First-principles data

We ran r2SCAN on ScHfZrTi₅ (space group No. 38) and found that its atomic volume is 19.4 A^3/atom.
When a Ca-for-La substitution (CaLa) in LaYPt₂ (space group No. 38) (1 in 6) is calculated with r2SCAN, the density of states within about 0.4 eV of the Fermi energy is 0.629 states/eV per atom.
When TiRu₂Ni₂Al₃ (space group No. 38) is calculated with HSE06, the B0 is 200 GPa.
We ran r2SCAN on substitutional La (LaTi) in hexagonal close-packed Ti (1 in 36) and found that its density of states within about 0.4 eV of the Fermi energy is 1.179 states/eV per atom.
We ran r2SCAN on the La₅PSb₄(110) surface (space group No. 139) (12.7 Å film) and found that its surface formation energy is 0.52 J m⁻².
We ran HISS on the Co₂PtTe₆(112̄0) surface (space group No. 162) (13.4 Å film) (remark: doubtful: it includes the strain energy of another functional's geometry) and found that its surface formation energy is 0.89 J m⁻².
When CaGe₂As₂ (space group No. 166) is calculated with MS-PBEl, the density of states within about 0.2 eV of the Fermi energy is 0.057 states/eV per atom.
We ran PBEsol on the VFe₄Pt₅(110) surface (space group No. 123) (7.6 Å film) (remark: doubtful) and found that its vacuum work function is 4.99 eV.
When an In-for-Ca substitution (InCa) (11-fold site) in Ca₃SiO (space group No. 74) (1 in 18) is calculated with PBEsol (remark: doubtful), the total spin moment ms of the cell is 0.386 Bohr magnetons and the largest atomic spin magnetic moment is 0.046 Bohr magnetons.
When a Pd-for-Ni substitution (PdNi) (5-fold site) in TiNi₂Si₃ (space group No. 139) (1 in 16) is calculated with TM, the density of states within about 0.4 eV of the Fermi energy is 0.454 states/eV per atom.
When the RuCo₄Ni₂(100) surface (space group No. 107) (3.8 Å film) is calculated with PBEsol+SOC, the magnetic moment per atom is 1.21 Bohr magnetons per atom.
When Nb₄Co₅NiAl₂ (space group No. 38) is calculated with r2SCAN, the elastic-constant Debye temperature TD is 467.5 K.